Simulation summary

We ran PBEsol on HfO2 (polar orthorhombic Pca2₁) doped with Gd on 12.5% of the cation sublattice and charge-balanced by vacancies on 3.12% of O sites (on a (001) polar-phase template at 0% epitaxial strain, in its own energetically favored orientation, one Hf28Gd4O62 quasirandom configuration) (remark: not checked against measurements) and found that its energy relative to the polar Pca21 film is 0.0 meV per formula unit.